First-principles data

| Compound | Symmetry | Method | Bulk modulus [GPa] |
|---|---|---|---|
| CuIr | P4/nmm | DFT (PBEsol) | 246 |
| Sn2Ca | P-3m1 | PET-MAD-S 1.6 (machine-learned potential) | 43 |
| ThCdNa2Te4 | P2/m | DFT (PBEsol) | 30 |
| HgCd5Se2Te4 | C2 | DFT (PBEsol) | 44 |